Simulation summary

| crystal | symmetry | system | theory | defect formation energy [eV] |
|---|---|---|---|---|
| EuAu₂Ge₂ | No. 139 | neutral Ge vacancy (V_Ge), vs. pure elements, 25 atoms/cell | GGA-PBEsol | 1.1 |
| YCo2Zn10 | C2/m | neutral Zn-on-Co antisite, 26-atom cell, from the pure elements | PET-OMat-S (machine-learned potential) | 0.0 |
| HfTiZnGa | No. 119 | neutral Zn-on-Ti antisite (Zn_Ti), vs. pure elements, 32 atoms/cell | r2SCAN+D3(BJ)+SOC | 0.7 |
| Zr₇In | No. 225 | neutral H interstitial (Hᵢ), 32-site supercell, μ_In at the In-rich limit | GGA-PBEsol | -0.9 |